Calculated properties

gas-phase EI fragmentation SiHCl + e⁻ → [SiH]⁺ + Cl + 2e⁻; ωB97M-V//ωB97X-D3(BJ) (remark: not checked against measurements); 0 K thermochemical threshold energy 12.24 eV
gas-phase dissociative ionization e⁻ + Si(CH2tBu)F3 → SiF3 + CH2tBu⁺ (rearranged) + 2 e⁻; ωB97M-V//ωB97X-D3(BJ) (remark: not checked against measurements); 0 K thermochemical threshold energy 10.68 eV
gas-phase ion-pair formation e⁻ + TaF5(OMe2) → TaF5⁻ + Me2O⁺ + e⁻; PBE0-D3(BJ)//ωB97X-D3(BJ) (remark: not checked against measurements); 0 K thermochemical threshold energy 9.49 eV
electron-impact dissociative attachment of Sb(CF$_{3}$)Cl$_{2}$ gas forming Sb(CF$_{3}$)Cl and Cl⁻; B2GP-PLYP-D3(BJ)//ωB97X-D3(BJ) (remark: not checked against measurements); 0 K thermochemical threshold energy -0.21 eV
the gas-phase dissociative ionization e⁻ + SbEtCl2 → SbEtCl + Cl⁺ + 2 e⁻; ωB97M-V//ωB97X-D3(BJ) (remark: not checked against measurements); 0 K thermochemical threshold energy 16.45 eV
polar dissociation of an isolated NiO$_{2}$ molecule to NiO⁺ and O⁻ by electron impact; CCSD(T)//ωB97X-D3(BJ) (remark: not checked against measurements; a ground state's spin is unsure); 0 K thermochemical threshold energy 10.46 eV
gas-phase dissociative ionization e⁻ + GaMe2(tBu) → GaMe2⁺ + tBu + 2 e⁻; r²SCAN-D4//ωB97X-D3(BJ) (remark: not checked against measurements); 0 K thermochemical threshold energy 8.42 eV
gas-phase EI fragmentation NbF$_{2}$Cl + e⁻ → [NbF$_{2}$]⁺ + Cl + 2e⁻; PBE0-D3(BJ)//ωB97X-D3(BJ) (remark: not checked against measurements); 0 K thermochemical threshold energy 12.48 eV
gas-phase dissociative ionization e⁻ + GeHEt2 → GeHEt⁺ + C2H5 + 2 e⁻; CCSD(T)//ωB97X-D3(BJ) (remark: not checked against measurements); 0 K thermochemical threshold energy 10.26 eV
gas-phase dissociative ionization e⁻ + CoCl2(PMe3) → CoCl(PMe3)⁺ + Cl + 2 e⁻; ωB97M-V//ωB97X-D3(BJ) (remark: not checked against measurements); 0 K thermochemical threshold energy 10.64 eV
appearance of O⁺ from gaseous SeO$_{2}$(OH)$_{2}$ under electron impact (co-products: SeO(OH)$_{2}$ + 2 e⁻); CCSD(T)//ωB97X-D3(BJ) (remark: not checked against measurements); 0 K thermochemical threshold energy 16.08 eV
the gas-phase dissociative electron attachment e⁻ + BMe2(O2CH) → BMe2⁻ + O2CH; PBE0-D3(BJ)//ωB97X-D3(BJ) (remark: not checked against measurements); 0 K thermochemical threshold energy 5.58 eV